## InSbSe3, Pb-for-In substitution (PbIn) in a sheet, 14.3% Pb
PBEsol results
total spin magnetic moment of the cell: 0.996 μB
largest single-site spin moment (m_max): 0.082 μB

## UPd2Al3 (P6/mmm), neutral Pd antisite on the U site, 36-atom supercell
HSE06 results
remark: not the ground state
mean density of states in a window of roughly ±0.4 eV centred on E_F: 0.385 states/eV per atom
spin polarisation in the vicinity of the Fermi level: 11.71 %
total spin magnetic moment of the cell: 14.09 μB
largest single-site spin moment (m_max): 2.529 μB

## SnNiPdZr (F-43m)
SevenNet-0 (machine-learned potential) results
enthalpy of formation: -0.59 eV/atom

## Ag2Mg13 (P-1), Cd-for-Ag substitution (CdAg), 1 in 6
OFR2 results
mean density of states in a window of roughly ±0.4 eV centred on E_F: 0.360 states/eV per atom

## Lu2CAt2 (P-3m1)
rev-vdW-DF2 results
remark: doubtful: it includes the strain energy of another functional's geometry
enthalpy of formation: -0.95 eV/atom

## FrTl3I4 (Cmmm), neutral Tl vacancy (site 1 of 2), 32-atom cell
r2SCAN results
total spin magnetic moment of the cell: 1 μB
largest single-site spin moment (m_max): 0.101 μB

## InNi2IrB (P2/m), C-for-B substitution (CB), 1 in 6
PBEsol results
mean density of states in a window of roughly ±0.4 eV centred on E_F: 0.488 states/eV per atom

## BiLuO4 (001) surface (P2/c), 10.8 Å film
rev-vdW-DF2 results
ionization potential (IP): 7.49 eV